First-principles data

[r2SCAN ΔSCF on r2SCAN+rVV10 geometries] clean Ir(111), surface Ir atom (bonded to 9 Ir, and to C of the adsorbate; 0.1 Å above the adsorbate-free surface's top heavy atom; one of 2 alike) beside intact adsorbed CF2, 0.98 nm⁻² coverage (remark: its lab check passed, but had no case like this): Fermi-referenced Ir 4f7/2 XPS binding energy calibrated to a single measured peak = 60.50 eV, Ir 4f7/2 core-level shift with respect to the substrate line = -0.30 eV, initial-state contribution to the Ir 4f7/2 core-level shift relative to the substrate peak = -0.43 eV, ΔBE_final(Ir 4f7/2) vs. substrate peak = 0.13 eV